lattice diffusion of S in fcc Ir by RPBE (remark: the same calculation in r2SCAN missed its lab check) => ΔE_sub of S relative to the most stable S state there 0.00 eV, excess energy of the S_Ir–V_Ir defect complex over the most favorable S state there 0.80 eV
grain boundary diffusion of S along the Σ7 (321)[-111] symmetric tilt boundary in fcc Rh by DFT-PBEsol (remark: the same calculation in r2SCAN missed its lab check) => ΔE_sub of S relative to the most stable S state there 0.00 eV, excess energy of the S_Rh–V_Rh defect complex over the most favorable S state there 0.77 eV, ΔE of the S interstitial or interstitialcy vs. the most stable S configuration there 0.09 eV